Simulation summary

When Nb3WSi3Ge (Pm, no. 6) is calculated with r2SCAN, the density of states within about 0.2 eV of the Fermi level is 0.474 states/eV per atom.

We ran PBEsol0 on Pt3Ti2ZrSi3 (P3m1, no. 156) (+1% biaxial strain in the (0001) plane) and found that its calculated band gap is 2.36 eV.

When PbTi3 (Cmcm, no. 63) is calculated with PBEsol, the lattice constant a is 5.768 Å, the lattice constant b is 10.49 Å, the lattice constant c is 4.738 Å, the density is 8.131 g/cm³ and the mean distance to the nearest neighbour is 2.808 Å.

We ran LDA on GaIn2Fe6Ti3 (Immm, no. 71) and found that its magnetic moment is 0.21 μB/atom.

We ran r2SCAN+SOC on Al2Ga2Mg (I4/mmm, no. 139) and found that its formation energy is -0.04 eV/atom.

We ran optB88-vdW on delta-Al3Pd2 (at 3 GPa) (remark: without LO-TO splitting) and found that its highest zone-center phonon is 333 cm-1.

When Pd5Fe4 (I4/mmm, no. 139) is calculated with r2SCAN, the magnetic moment is 1.61 μB/atom.

When Ba2TiSnS6 (R-3) is calculated with MS2 (remark: doubtful: it includes the strain energy of another functional's geometry), the energy of mixing from BaSnS3 and BaTiS3 in the R-3c structure is 24.93 meV/atom.

We ran HSE06 on ordered Sc0.5In0.25Al0.25N (P4mm, no. 99) (remark: without LO-TO splitting) and found that its highest zone-center phonon is 778 cm-1.

We ran MACE-MPA-0 (machine-learned potential) on AlMgGa4Ni6 (I4/mmm, no. 139) and found that its lowest optical phonon at the zone centre (negative if imaginary) is 71.49 cm⁻¹.

When ordered Mg0.5Cd0.5Se (Cm, no. 8) is calculated with PBEsol, the bulk modulus is 50 GPa.

We ran vdW-DF2 on double perovskite LuBa2SbO6 and found that its formation energy is -2.98 eV/atom.

When Sn2SrSe3 (Immm, no. 71) is calculated with PBEsol (remark: doubtful), the mean electronic relative permittivity is 18.68 and the long-wavelength refractive index (mean over directions) is 4.322.

We ran MACE-MPA-0 (machine-learned potential) on BaSi4O9 (C2, no. 5) and found that its shear modulus (Hill average) is 62.93 GPa, its Young's modulus (Hill average) is 164.6 GPa, its Poisson's ratio (Hill average) is 0.307, its longitudinal speed of sound in a polycrystal is 7.548 km/s, its transverse speed of sound in a polycrystal is 3.981 km/s and its elastic Debye temperature is 582.7 K.

When ordered Mg0.8Zn0.2Se (R3m, no. 160) is calculated with HSE06, the volume is 25.7 Å³/atom.

When Bi2MgSr2 (Cmc21, no. 36) is calculated with r2SCAN0, the calculated band gap is 1.88 eV.

When ordered AlP0.25As0.75 (C2/m, no. 12) is calculated with PBEsol, the formation energy is -0.27 eV/atom.

We ran r2SCAN+rVV10 on CsLiMgTe2 (C2/m) (remark: doubtful) and found that its hole mass (harmonic mean over directions) is 0.695 m_e.

When Ga2Al2GeSb2Te (C2, no. 5) is calculated with PBEsol, the volume is 27.7 Å³/atom.

We ran LC-ωPBE on ZrAg3F7 (Cm, no. 8) and found that its calculated band gap is 9.75 eV.

We ran PBEsol on ScCs2FrF6 (I4/m, no. 87) and found that its volume is 22.0 Å³/atom.

When HfNb4 (R-3m) (on the lattice of TiNb4) is calculated with HSE12, the density of states within about 0.2 eV of the Fermi level is 0.942 states/eV per atom.

When TlHCl2 (R-3m, no. 166) is calculated with PBEsol, the volume is 31.5 Å³/atom.

We ran HSE06 on Sn2GePb5 (Cmm2, no. 35) (+2% biaxial strain in the (001) plane) and found that its volume is 38.1 Å³/atom.

We ran WC on Y2CuIn (Fm-3m) and found that its lowest optical phonon at the zone centre (negative if imaginary) is 49.80 cm⁻¹.

When SnZr2 (I4/mmm, no. 139) is calculated with PBEsol, the elastic constant C13 is 83.00 GPa, the elastic constant C33 is 141.5 GPa, the elastic constant C44 is 73.63 GPa and the Poisson's ratio (Hill average) is 0.315.

We ran HSE06 on ZrAl2Si (I4/mmm) and found that its lowest optical phonon at the zone centre (negative if imaginary) is 122.0 cm⁻¹.

We ran PBEsol+D3(BJ) on ordered Cd0.25Hg0.75Te (P-4m2, no. 115) and found that its volume is 33.2 Å³/atom.

When β-tin (I41/amd, no. 141) (+1.6% biaxial strain in the (100) plane, other dimensions held) is calculated with PBEsol, the density of states within about 0.2 eV of the Fermi level is 0.487 states/eV per atom, the mean Fermi velocity is 12.44 10⁵ m/s, the energy relative to the unstrained cell is 4.937 meV/atom and the mean in-plane stress, positive in tension is 1.766 GPa.

We ran HSE06 on Sc2SnS4 (C2/m) and found that its hole mass (harmonic mean over directions) is 0.431 m_e.

When ordered Mg0.5Hg0.5Te (Amm2, no. 38) is calculated with r2SCAN, the volume is 34.6 Å³/atom.

When YO2 (C2/m, no. 12) (on the lattice of LuO2) is calculated with DD-r2SCANH, the calculated band gap is 7.02 eV.